First-principles data

Q: What does r2SCAN give for In2O3 (P2_1/m, no. 11)?
A: The formation enthalpy is -1.75 eV atom⁻¹.
In the lab, In2O3 (Ia-3) shows a formation enthalpy of -930.9 kJ/mol (298 K).

Q: What does PBE+D3(BJ) give for WMoTe4 (P21/m)?
A: The cell parameter a is 6.299 angstrom, the length of lattice vector b is 3.478 angstrom and the unit-cell parameter c is 13.46 angstrom.

Q: What does MACE-MPA-0 (machine-learned potential) give for Vac_{Ti}⁰ (site 1 of 2) in BaSrTi2O6 (R3m, no. 160) (30-atom cell, from the pure elements)?
A: The formation energy E_f is 13.52 eV.

Q: What does PBEsol give for Hf2TiGeO8 (P2, no. 3)?
A: The mass per unit volume is 6.782 g/cm^3, the average nearest-neighbour interatomic distance is 1.927 angstrom, the cell parameter a is 5.420 angstrom, the length of lattice vector b is 5.435 angstrom, the unit-cell parameter c is 5.702 angstrom and the ∠(a, c) of the conventional cell is 118.0 °.